First-principles data

Crystal & Space group & Case & Theory & Result \\
\hline
tetragonal Ag5 Pt4 & I4/mmm & - & r²SCAN-L & mean density of states in a window of roughly ±0.4 eV centred on E$_F$ 0.650 states/eV per atom \\
orthorhombic Cd2 Hg1 Se4 Zn1 & Amm2 & neutral point defect Vac$_\text{Cd}$, 32-atom cell, μ$_i$ = μ$_i$(pure element) & GGA-PBEsol & formation energy 2.83 eV \\